DFT results

| formula | case | theory | remark | result |
|---|---|---|---|---|
| single Mo atom adsorbed on unsupported monolayer h-BN with an O-substituted B vacancy (3 rim sites occupied by O) | at the top of the penetration barrier | r²SCAN+rVV10 | - | perpendicular distance from the mid-plane of the sheet 0.82 angstrom; electrons lost by Mo according to Bader charge analysis 1.07 e; m_Hirshfeld(Mo) 1.69 μ_B; net spin moment 2 μ_B; shortest Mo–B interatomic distance 1.92 angstrom; shortest Mo–O interatomic distance 2.02 angstrom |
| one V atom on free-standing graphene with a divacancy | at the transition state for passing through | r²SCAN+rVV10 | - | perpendicular distance from the mid-plane of the sheet 0.07 angstrom; electrons lost by V according to Bader charge analysis 1.60 e; m_Hirshfeld(V) 1.11 μ_B; net spin moment 1 μ_B; shortest V–C interatomic distance 1.85 angstrom; E_def of the sheet 2.71 eV |
| one Sc atom on free-standing graphene with a 21.8° tilt boundary of pentagons and heptagons | at the transition state for passing through | r²SCAN+rVV10 | - | perpendicular distance from the mid-plane of the sheet 0.12 angstrom; electrons lost by Sc according to Bader charge analysis 1.69 e; m_Hirshfeld(Sc) 0.00 μ_B; net spin moment 0 μ_B; shortest Sc–C interatomic distance 1.91 angstrom; E_def of the sheet 8.77 eV |
| Ga on free-standing 1L h-BN with an H-passivated single-ring hexavacancy, one H on each of its 6 edge atoms | at the top of the penetration barrier | r²SCAN+rVV10 | - | perpendicular distance from the mid-plane of the sheet 0.15 angstrom; electrons lost by Ga according to Bader charge analysis 0.27 e; m_Hirshfeld(Ga) 0.49 μ_B; net spin moment 1 μ_B; shortest Ga–H interatomic distance 1.93 angstrom; shortest Ga–B interatomic distance 2.43 angstrom |
| W adatom on porous free-standing graphene lacking one six-atom ring, with 6 in-plane O atoms taking the place of the rim atoms | at the top of the penetration barrier | r²SCAN+rVV10 | - | perpendicular distance from the mid-plane of the sheet 0.00 angstrom; electrons lost by W according to Bader charge analysis 0.56 e; shortest W–O interatomic distance 2.82 angstrom; E_def of the sheet 0.03 eV |
| one Ir atom on free-standing monolayer 1H-MoSe2 with one Mo vacancy | where it lands | r²SCAN+rVV10 | this method missed its lab check | perpendicular distance from the mid-plane of the sheet 2.41 angstrom |
| one Fe atom on free-standing monolayer 1T-HfS2 with two S vacancies, one in each face and as close as they can be | where it lands | r²SCAN+rVV10 | this method missed its lab check | perpendicular distance from the mid-plane of the sheet 1.35 angstrom |
| lone Mo adatom on a suspended 1H-MoS2 sheet, one layer thick, strained 6% in biaxial tension, with two nearest S vacancies on opposite surfaces | at the top of the penetration barrier | r²SCAN+rVV10 | - | perpendicular distance from the mid-plane of the sheet 0.00 angstrom; electrons lost by Mo according to Bader charge analysis 0.20 e; m_Hirshfeld(Mo) 0.33 μ_B; net spin moment 2 μ_B; nearest-neighbor Mo-Mo distance 2.37 angstrom; E_def of the sheet 0.57 eV |
| one Re atom on free-standing pristine monolayer 1T-ZrS2 | where it lands | r²SCAN+rVV10 | this method missed its lab check | perpendicular distance from the mid-plane of the sheet 2.06 angstrom |
| one Au adatom on freestanding perfect 1H-WSe2 monolayer with the in-plane lattice expanded by 4% biaxially | at the top of the penetration barrier | r²SCAN+rVV10 | - | perpendicular distance from the mid-plane of the sheet 2.08 angstrom; electrons lost by Au according to Bader charge analysis -0.08 e; m_Hirshfeld(Au) 0.02 μ_B; net spin moment 1 μ_B; shortest Au–Se interatomic distance 2.38 angstrom; shortest Au–W interatomic distance 2.61 angstrom |
| one Ir atom on free-standing monolayer 1T-HfSe2 with two Se vacancies, one in each face and as close as they can be | where it lands | r²SCAN+rVV10 | this method missed its lab check | perpendicular distance from the mid-plane of the sheet 1.47 angstrom |
| one Re atom on free-standing monolayer 1H-MoS2 with two neighbouring empty S columns | at the transition state for passing through | r²SCAN+rVV10 | - | perpendicular distance from the mid-plane of the sheet 0.00 angstrom; electrons lost by Re according to Bader charge analysis -0.05 e; m_Hirshfeld(Re) 0.20 μ_B; net spin moment 1 μ_B; shortest Re–Mo interatomic distance 2.27 angstrom; shortest Re–S interatomic distance 2.44 angstrom |
| Sr on free-standing graphene with a 21.8° tilt GB (5-7 defects) | at its adsorption site | r²SCAN+rVV10 | this method missed its lab check | perpendicular distance from the mid-plane of the sheet 2.06 angstrom |
| one Sr atom on a free-standing trigonal-prismatic (1H) WS2 monolayer lacking one S atom in the upper face and the S atom directly beneath it | at its adsorption site | r²SCAN+rVV10 | this method missed its lab check | perpendicular distance from the mid-plane of the sheet 2.81 angstrom |
| one Re atom on free-standing graphene with a single C vacancy whose 3 rim atoms are replaced by N | where it lands | r²SCAN+rVV10 | this method missed its lab check | perpendicular distance from the mid-plane of the sheet 1.27 angstrom |
| single bismuth atom on free-standing graphene with a V6 hexavacancy (one ring) | at the top of the penetration barrier | r²SCAN+rVV10 | the top is a crossing of two electronic states | perpendicular distance from the mid-plane of the sheet 0.11 angstrom; electrons lost by Bi according to Bader charge analysis 0.84 e; m_Hirshfeld(Bi) 0.83 μ_B; net spin moment 3 μ_B; shortest Bi–C interatomic distance 2.25 angstrom; E_def of the sheet 0.17 eV |
| one Sb atom on free-standing graphene with a four-atom hole (one C and its three neighbours) whose 6 rim atoms each carry one H | at its deepest site | r²SCAN+rVV10 | - | perpendicular distance from the mid-plane of the sheet 1.73 angstrom; electrons lost by Sb according to Bader charge analysis 0.72 e; m_Hirshfeld(Sb) 0.82 μ_B; net spin moment 1 μ_B; shortest Sb–C interatomic distance 2.17 angstrom |
| single gallium adatom on suspended monolayer SnS2 (1T polytype) without defects | at its adsorption site | r²SCAN+rVV10 | this method missed its lab check | perpendicular distance from the mid-plane of the sheet 3.25 angstrom |
| one Co adatom on freestanding perfect 1H-WSe2 monolayer with the in-plane lattice expanded by 6% biaxially | at the top of the penetration barrier | r²SCAN+rVV10 | - | perpendicular distance from the mid-plane of the sheet 1.87 angstrom; electrons lost by Co according to Bader charge analysis 0.29 e; m_Hirshfeld(Co) 1.23 μ_B; net spin moment 1 μ_B; shortest Co–W interatomic distance 2.20 angstrom; shortest Co–Se interatomic distance 2.22 angstrom |
| one Sn atom on a free-standing trigonal-prismatic (1H) WSe2 monolayer lacking one Se atom in the upper face and the Se atom directly beneath it | at its adsorption site | r²SCAN+rVV10 | this method missed its lab check | perpendicular distance from the mid-plane of the sheet 2.43 angstrom |
| single Bi atom on freestanding pristine monolayer 1H-TaS2 | at the top of the penetration barrier | rev-vdW-DF2 | - | perpendicular distance from the mid-plane of the sheet 0.78 angstrom; electrons lost by Bi according to Bader charge analysis 0.69 e; m_Hirshfeld(Bi) 0.00 μ_B; net spin moment 0 μ_B; shortest Bi–S interatomic distance 2.41 angstrom; shortest Bi–Ta interatomic distance 2.75 angstrom |
| single Bi atom on S-deficient freestanding monolayer 1T-ZrS2, with a closest pair of S atoms removed from the top and bottom surfaces | at the top of the penetration barrier | r²SCAN+rVV10 | - | perpendicular distance from the mid-plane of the sheet 0.00 angstrom; electrons lost by Bi according to Bader charge analysis -0.33 e; shortest Bi–Zr interatomic distance 2.73 angstrom; E_def of the sheet 1.40 eV |
| one He atom on free-standing graphene with a single C vacancy | at the transition state for passing through | r²SCAN+rVV10 | - | perpendicular distance to the sheet mid-plane 0.03 angstrom; lateral separation from the defect centre 0.67 angstrom; atoms-in-molecules (Bader) charge of the helium atom -0.05 e; shortest guest–sheet He–C distance 1.14 angstrom; enlargement of the opening, measured as the mean in-plane movement of the guest's nearest neighbours away from it 0.18 angstrom; max. atomic displacement (sheet) 0.51 angstrom |
| one Al adatom on freestanding perfect 1H-WSe2 monolayer with the in-plane lattice expanded by 4% biaxially | at the top of the penetration barrier | r²SCAN+rVV10 | - | perpendicular distance from the mid-plane of the sheet 1.83 angstrom; electrons lost by Al according to Bader charge analysis 2.01 e; m_Hirshfeld(Al) 0.10 μ_B; net spin moment 1 μ_B; shortest Al–Se interatomic distance 2.23 angstrom; shortest Al–W interatomic distance 2.40 angstrom |